Simulation summary

1. BiCaO2Cl (P2_1/m, monoclinic): HSE theoretical least direct gap 4.96 eV
2. LiCsSiF6 (P3m1, trigonal): r2SCAN0 theoretical least direct gap 10.89 eV, density 2.85 g/cm³, energy above competing phases 69 meV/atom
3. CaKP (P6_3/mmc, hexagonal): r²SCAN theoretical least direct gap 1.85 eV
4. PON (Ima2): HSE theoretical least direct gap 6.88 eV
5. CuMnC2O6 (P2_1/c, monoclinic): r2SCAN+U theoretical least direct gap 0.94 eV
6. BeCO3 (R3, rhombohedral): HSE theoretical least direct gap 7.28 eV, density 1.77 g/cm³
7. Hg3Ba2O4I2 (C2/m, monoclinic): r²SCAN theoretical least direct gap 2.50 eV
8. ZnSr2O2I2 (P-3m1, trigonal): HSE theoretical least direct gap 1.58 eV
9. NaNO2 (Imm2): HSE theoretical least direct gap 4.59 eV [expt.: optical gap = 3.14 eV (293 K)]
10. LiScTiO4 (P2/c): r²SCAN theoretical least direct gap 3.45 eV
11. La2Pb2O7 (Cmc2_1, orthorhombic): r²SCAN theoretical least direct gap 1.10 eV
12. CsIn3As2Se2 (I-4m2): HSE theoretical least direct gap 1.14 eV
13. rock-salt AgCl (Fm-3m, cubic): HSE theoretical least direct gap 4.62 eV [expt.: smallest direct gap = 5.15 eV (single crystal, direct transition at zone centre)]
14. AlPO4 (Cc, monoclinic): r2SCAN0 theoretical least direct gap 8.64 eV, density 2.16 g/cm³, energy above competing phases 5 meV/atom [expt.: AlPO4 (rhombohedral): density = 2.56 g/cm³ (298 K)]
15. CoTl2F4 (I4/mmm, tetragonal): HSE theoretical least direct gap 3.99 eV
16. HgSrAsF (P4/nmm, tetragonal): r²SCAN theoretical least direct gap 0.28 eV